Simulation summary

| Crystal | Space group | Theory | Result |
|---|---|---|---|
| Cs3Br2Cl | Cmcm, orthorhombic | r²SCAN+D4 | static k value 5.3 |
| layered RhLiO2 | R-3m, rhombohedral | HSE06 | calculated direct band gap 3.421 eV |
| Ca4P2ClBr | P2/m, monoclinic | PBEsol | vt (polycrystal) 2.912 km/s; Debye temperature from elastic constants 327.3 K |
| LiRbI2 | Immm, orthorhombic | AK13 | average electron effective mass 0.69 m0 |